Calculated properties

Within r2SCAN on HSE06 geometries, a C-on-O substitution (CO) in MgO in Fm-3m, No. 225 (charge +3, spin 1/2, about Cs symmetry, nucleus: Mg with 5 O at 1.88 to 2.32 Å and 1 C at 1.97 Å, 1.97 Å from the atom with the most spin) (remark: this charge is never the stable one) is found to have a ²⁵Mg NQCC of 9.93 MHz and a spin-up minus spin-down electron count in the atom's Voronoi cell of 0.062 electrons.